Simulation summary

PBE0-D3(BJ)//ωB97X-D3(BJ) run on reaction CH3CF2(g) + e⁻ → CH3CF⁺(g) + F(g) + 2e⁻, parent molecule: 1,1-difluoroethyl radical (remark: not checked against measurements) finished: thermochemical reaction threshold ΔE(0 K) = 13.56 eV